Simulation summary

We ran r2SCAN+rVV10 on Hf5BN4 [I4/m] and found that its formation energy is -1.79 eV/atom.

When La8Ir24Ga15As [Cmm2] is calculated with r2SCAN, from the elastic constants, the longitudinal sound speed of a polycrystal is 4.78 km/s, the shear sound speed of a polycrystal is 2.62 km/s and the Debye temperature from the elastic constants is 334 K.